Relaxed structures from a DFT study of the gas-phase protolysis Pt(CH3O)(CH3)2Cp + CH3OH → Pt(CH3O)2(CH3)Cp + CH4

They can include metastable forms and fragments. Learned potentials proposed many of the starting structures.

A free molecule (8 C, 14 H, 2 O and 1 Pt atoms, singlet), relaxed in ωB97X-D3(BJ):
25
pbc="F F F"
Pt 0.278 -0.019 0.061
C 1.578 0.336 -1.465
H 1.603 -0.525 -2.15
H 1.215 1.236 -1.974
H 2.567 0.523 -1.024
C -0.015 2.578 1.232
H -0.451 2.174 2.172
H -0.839 2.774 0.526
H 0.471 3.541 1.476
O 0.971 1.736 0.691
C -1.606 0.36 -2.069
H -2.228 -0.504 -1.752
H -0.86 -0.015 -2.8
H -2.267 1.066 -2.604
O -1.024 1.042 -0.995
C 1.07 -1.327 1.673
H 1.968 -1.06 2.227
C 1.024 -2.053 0.447
H 1.886 -2.416 -0.112
C -0.345 -2.143 0.036
H -0.72 -2.653 -0.85
C -1.15 -1.571 1.097
H -2.235 -1.472 1.079
C -0.295 -1.075 2.089
H -0.594 -0.532 2.985

The reactants' complex (9 C, 18 H, 2 O and 1 Pt atoms, singlet), relaxed in ωB97X-D3(BJ):
30
pbc="F F F"
Pt 0.548 0.534 0.366
C -0.884 1.892 -0.18
H -0.84 2.023 -1.268
H -1.86 1.466 0.095
H -0.734 2.855 0.329
C 1.816 1.792 -0.628
H 1.506 1.836 -1.68
H 2.837 1.386 -0.563
H 1.796 2.802 -0.192
C 1.097 -1.136 -1.931
H 2.081 -0.64 -2.039
H 0.783 -1.478 -2.934
H 1.238 -2.035 -1.297
O 0.114 -0.268 -1.429
C 1.512 -1.148 1.668
H 2.17 -1.923 1.277
C 0.075 -1.248 1.813
H -0.549 -2.083 1.494
C -0.398 -0.05 2.375
H -1.441 0.186 2.582
C 0.723 0.854 2.517
H 0.702 1.842 2.974
C 1.908 0.122 2.137
H 2.924 0.515 2.151
C -3.19 -1.387 -1.379
H -4.076 -1.856 -0.923
H -3.424 -0.32 -1.561
H -3.018 -1.87 -2.361
O -2.099 -1.552 -0.501
H -1.317 -1.111 -0.907
